Computed values

- Al5Ni3Sc2 in Cmc21: DFT (r2SCAN) interband part of Im ε(ω) at a photon energy of 3 eV 12, interband part of Im ε(ω) at a photon energy of 5 eV 8.6